Simulation summary

Compound	Symmetry	System	Theory	Remark	Result
tetragonal Al<sub>5</sub>P<sub>2</sub>Sb<sub>3</sub>	#119	-	PBEsol	doubtful	orientationally averaged electronic relative permittivity ε<sub>r</sub>,∞ 10.79; lattice thermal conductivity (κ<sub>xx</sub> + κ<sub>yy</sub> + κ<sub>zz</sub>)/3 at room temperature 21.65 W/m·K; lattice thermal conductivity perpendicular to the c axis at room temperature 25.46 W/m·K; directionally averaged lattice thermal conductivity at room temperature without isotope scattering 21.97 W/m·K; n<sub>avg</sub> (long-wavelength limit, mean over directions) 3.284
hexagonal VIrGa intermetallic	#189	-	PBEsol	-	average DOS within approximately ±0.2 eV of the Fermi level 0.523 states/eV per atom; Hill shear modulus 100.6 GPa; isotropic Young's modulus in the Voigt–Reuss–Hill (VRH) scheme 264.1 GPa; elastic modulus C<sub>11</sub> 405.2 GPa; elastic modulus C<sub>12</sub> 214.2 GPa; elastic modulus C<sub>13</sub> 118.7 GPa
Sn3As2SeS5	P1	-0.5% biaxial strain in the (010) plane	PET-OMAD-S (machine-learned potential)	without LO-TO splitting	maximum zone-center phonon frequency (no LO-TO splitting) 340 cm-1
tetragonal NaCuInGaTe<sub>4</sub>	#82	-	PET-OMAD-S (machine-learned potential)	-	lowest ω<sub>opt</sub>(Γ) (< 0 if imaginary) 27.32 cm-1